Simulation summary

KTl6In7S14 [R-3], temperature: 600, bands: hse06, carriers: electrons, doping: 19 by r2SCAN's bands fitted to HSE06's (with spin-orbit coupling) => band gap used in the calculation (HSE06 with spin-orbit coupling) 1.43 eV